Ca2Rh3PdSn4 [P-4m2]
functional: DFT-r2SCAN
occupation n_4d per Rh atom: 8.6
band center ε_4d − E_F of occupied Rh states: -2.41 eV
occupation n_4d per Pd atom: 9.4
band center ε_4d − E_F of occupied Pd states: -3.48 eV
occupation n_5s per Sn atom: 1.4
band center ε_5s − E_F of occupied Sn states: -7.88 eV